DFT (r2SCAN) predicts that YSc₃(BO₃)₄ (space group P-1) has an average vibrational frequency of the yttrium atoms of 177 cm-1, an average vibrational frequency of the scandium atoms of 264 cm-1, an average vibrational frequency of the boron atoms of 893 cm-1 and an average vibrational frequency of the oxygen atoms of 499 cm-1.